First-principles data

r²SCAN on HSE06 geometries run on periclase (MgO), Cu substituting for Mg, charge 0, spin 1/2, about D4h symmetry, nucleus: Mg with 6 O at 2.06 to 2.11 Å, 4.22 Å from the atom with the most spin, mean of 4 alike (remark: the isotropic part lacks core polarization) finished: isotropic ²⁵Mg hyperfine coupling a = -0.47 MHz, axial ²⁵Mg hyperfine coupling b (A∥ = a + 2b) = -0.14 MHz